Formula, Functional, Remark, Result
gas-phase reaction Hf(NEtMe)(OMe)3 → Hf(OMe)3 + NEtMe, a collision-limit estimate on CCSD(T)//PBE0-D3(BJ), not checked against measurements, log10 of an upper bound on the high-pressure rate constant in s⁻¹ (200 °C) -21.7; log10 of an upper bound on the high-pressure rate constant in s⁻¹ (300 °C) -14.3; log10 of an upper bound on the high-pressure rate constant in s⁻¹ (400 °C) -9.2
gas-phase reaction GaH2Me → GaHMe + H, a collision-limit estimate on ωB97M(2)//PBE0-D3(BJ), not checked against measurements, log10 of an upper bound on the high-pressure rate constant in s⁻¹ (200 °C) -20.6; log10 of an upper bound on the high-pressure rate constant in s⁻¹ (300 °C) -14.1; log10 of an upper bound on the high-pressure rate constant in s⁻¹ (400 °C) -9.5
gas-phase reaction Pt(CO)3(PF3) → Pt(CO)2(PF3) + CO, a collision-limit estimate on CCSD(T)//PBE0-D3(BJ), not checked against measurements, log10 of an upper bound on the high-pressure rate constant in s⁻¹ (200 °C) 12.0
gas-phase reaction SnMe3(OAc) → SnMe3 + OAc, a collision-limit estimate on CCSD(T)//PBE0-D3(BJ), not checked against measurements; the program warned about an electronic state, log10 of an upper bound on the high-pressure rate constant in s⁻¹ (200 °C) -26.2; log10 of an upper bound on the high-pressure rate constant in s⁻¹ (300 °C) -18.3; log10 of an upper bound on the high-pressure rate constant in s⁻¹ (400 °C) -12.7
gas-phase reaction [InMeCl2]2 → 2 InMeCl2, a collision-limit estimate on ωB97M(2)//PBE0-D3(BJ), not checked against measurements, log10 of an upper bound on the high-pressure rate constant in s⁻¹ (200 °C) 4.5; log10 of an upper bound on the high-pressure rate constant in s⁻¹ (300 °C) 7.1; log10 of an upper bound on the high-pressure rate constant in s⁻¹ (400 °C) 8.9
gas-phase reaction Ti(NMe2)3(OAc) → Ti(NMe2)3 + OAc, a collision-limit estimate on CCSD(T)//PBE0-D3(BJ), not checked against measurements; the program warned about an electronic state, log10 of an upper bound on the high-pressure rate constant in s⁻¹ (200 °C) -36.3; log10 of an upper bound on the high-pressure rate constant in s⁻¹ (300 °C) -26.6; log10 of an upper bound on the high-pressure rate constant in s⁻¹ (400 °C) -19.7
the gas-phase reaction Pt(C5Me5)2 → Pt(C5Me5) + C5Me5, a collision-limit estimate on ωB97M(2)//PBE0-D3(BJ), not checked against measurements; far from the other functionals, log10 of an upper bound on the high-pressure rate constant in s⁻¹ (200 °C) -20.3; log10 of an upper bound on the high-pressure rate constant in s⁻¹ (300 °C) -13.1; log10 of an upper bound on the high-pressure rate constant in s⁻¹ (400 °C) -8.1
gas-phase reaction WCl5(NH3) → WCl5 + NH3, a collision-limit estimate on r2SCAN-D4//PBE0-D3(BJ), not checked against measurements; spin-orbit coupling is treated only roughly, log10 of an upper bound on the high-pressure rate constant in s⁻¹ (200 °C) 5.2; log10 of an upper bound on the high-pressure rate constant in s⁻¹ (300 °C) 7.3; log10 of an upper bound on the high-pressure rate constant in s⁻¹ (400 °C) 8.8